First-principles data

r²SCAN+rVV10 with HSE06 band edges run on Bi3SbTe6 (R-3m), Si replacing Te (SiTe), site 6c of an ordered alloy, 3 Bi neighbours, ⟨d⟩ = 3.07 Å, most favourable growth regime, elemental-referenced chemical potentials of -0.1 eV (Si) and -0.22 eV (Te) (remark: not checked against measurements) finished: E_form at the VBM (q = -2) = 2.85 eV, defect formation energy at mid-gap = 2.15 eV
r²SCAN with HSE06 band edges run on ordered In0.5Al0.5P (P-4m2), Y replacing Al (YAl), under the most favourable growth conditions for the dopant, Δμ_Y = -3.71 eV and Δμ_Al = -1.45 eV relative to the elemental phases (remark: not checked against measurements) finished: E_form at the VBM (q = 0) = 1.75 eV, defect formation energy at mid-gap = 1.75 eV